Computed values

[rVV10] SnWSSe3 [P3m1]: lowest optical phonon at the zone centre (negative if imaginary) = -28.48 cm⁻¹